Calculated properties

formula, case, method, remark, result
the gas-phase ion-pair formation e⁻ + Sn(allyl)Cl3 → Sn(allyl)Cl2⁺ (rearranged) + Cl⁻ + e⁻, -, PBE0-D3(BJ)//ωB97X-D3(BJ), not checked against measurements, thermochemical reaction threshold ΔE(0 K) 7.20 eV
O(2×2)/Ru(0001) surface with hcp-site O at 1/4 ML coverage, "surface Ru atom (bonded to O and 9 Ru, and to Br of the adsorbate; 1.1 Å below the adsorbate-free surface's top heavy atom; one of 3 alike) beside adsorbed atomic Br, coverage 0.99 per nm²", r2SCAN ΔSCF on r2SCAN+rVV10 geometries, -, "binding energy of the Ru 3d5/2 photoemission line (zero at the Fermi level, calibrated using one measured line) 280.19 eV; ruthenium 3d5/2 core-electron binding energy shift (ΔCEBE) from the same level in the substrate 0.20 eV; Ru 3d5/2 CLS in the initial-state approximation, relative to the substrate peak 0.25 eV; final-state relaxation term in BE(Ru 3d5/2) − BE(substrate Ru 3d5/2) -0.05 eV"
AlCl₄ adsorbed on the Al/Rh termination of RhAl(110), -, RPBE//rev-vdW-DF2, "the same calculation in rev-vdW-DF2 missed its lab check; some starts fell apart, so it may be short-lived", "formation energy relative to Al(s), HCl(g) and H₂(g) -4.34 eV"
initially pristine α-Al₂O₃(0001) with HCl adsorbed at 5.1 nm⁻², 1.37 nm² cell, r2SCAN+rVV10, -, "⟨q_Bader⟩ before modification, surface O sites taking up 1 added H -1.71 e; mean net atomic charge (Bader) after modification, surface O with 1 added H neighbors -1.52 e; ⟨d(O–Al)⟩ of the intact back bonds before modification for surface O bonded to 1 of the added H atoms 1.791 angstrom; mean O–Al back-bond length after modification, intact back bonds of surface O bonded to 1 added H 1.967 angstrom"
K adatom on a free-standing 1T-PtS₂ monolayer containing a single top-layer S vacancy, -, rev-vdW-DF2 on r2SCAN+rVV10 geometries, not checked against measurements, "out-of-plane diffusion barrier across the sheet from the top side, from the landing site 4.95 eV; crossing barrier from the lower face to the upper face, with the landed adatom as initial state 4.74 eV"
gas-phase SeH homolysis to Se and H, -, r2SCAN-D4//ωB97X-D3(BJ), not checked against measurements, dissociation energy at 0 K 3.25 eV
amorphous HfO₂ with 6.7 OH/nm², "reaction [C4H4N]* + Hf(NMe2)4 → NMe2* + [C4H4N]Hf(NMe2)3 (Hf(NMe2)4 = tetrakis(dimethylamido)hafnium) at a full inhibitor layer of pyrrole (bound by pyrrole + OH* → C4H4N* + H2O; 3.3 per nm²), less one molecule per cell,, 1.19 nm² cell, gas at 10 Pa", transition-state theory on rev-vdW-DF2//r2SCAN+rVV10, "not checked against measurements; from a constrained structure, not a true saddle; one patch of a glass that a learned potential made; the products lie above the transition state; with estimated vibrations", "common logarithm of the net per-site reaction rate in s⁻¹ at 150 °C, competition from other reactions ignored -6.9; common logarithm of the net per-site reaction rate in s⁻¹ at 250 °C, competition from other reactions ignored -7.1; common logarithm of the net per-site reaction rate in s⁻¹ at 350 °C, competition from other reactions ignored -7.2"
W(110) with 3.5 F per nm² on its terrace, "etch step *WO2 + *F → WO2F(g) (the W is an adatom, and takes F from the terrace), 1.13 nm² cell", rev-vdW-DF2//r2SCAN+rVV10, not checked against measurements; the open-shell product is less sure, E_rxn to the isolated products 4.99 eV; energy of the desorbed gaseous product relative to its adsorbed state 5.20 eV
amorphous SiO₂ with 4.1 OH/nm², "H2 adsorbed on a full inhibitor layer of 1,2,4-triazole (bound by triazole + OH* → C2H2N3* + H2O; 3.4 per nm²), 1.45 nm² cell, gas at 10 Pa", transition-state theory on rev-vdW-DF2//r2SCAN+rVV10, r2SCAN+rVV10 missed its lab check on layers' densities and losses; one patch of a glass that a learned potential made; the slab has a lower form, "log10(θ) at adsorption-desorption equilibrium for the intact molecule, 250 °C, reactions ignored -7.7"
SiH2(NEt2)2 adsorbed on amorphous InGaZnO4 with 6.9 OH per nm², "coverage 0.43 per nm², reacted: SiC8H23N2 (with H from the surface, on Ga and O)", HSE06-D3//r2SCAN+rVV10, "not checked against measurements; one small patch, and a learned potential made the glass; the surface is metastable, as it has a lower form; other products may be lower", "ΔE_ads, reactive, from the gas phase (exothermic < 0) -2.07 eV"
clean copper (111) surface, "reaction HfI4 → HfI3* + I* at a full inhibitor layer of pyridine (bound by pyridine → C5H4N* + ½ H2; 4.7 per nm²), 1.48 nm² cell, gas at 10 Pa", transition-state theory on rev-vdW-DF2//r2SCAN+rVV10, "not checked against measurements; the inhibitors move aside, over an unknown barrier; with estimated vibrations", "Arrhenius activation energy for reaction from the adsorbed state (250 °C) 1.16 eV; log10 of the rate constant from the adsorbed state in s⁻¹ at 250 °C 1.6; log10 of the back-reaction rate constant in s⁻¹ at 250 °C 10.7; log10(forward TOF / s⁻¹) at 250 °C, without the back reaction -7.9"
a-Si₃N₄ slab terminated by NH₂ (4.3 nm⁻²) and NH (4.3 nm⁻²), "H2 adsorbed on a full inhibitor layer of hexafluoroacetylacetone (enol) (bound by Hhfac + NH2* → C5HO2F6* + NH3; 1.7 per nm²), 1.16 nm² cell", r2SCAN+rVV10, one patch of a glass that a learned potential made; the slab has a lower form, shortest distance from the molecule's H to the surface's O 2.67 angstrom; net charge of the adsorbed molecule by Bader charge analysis 0.00 e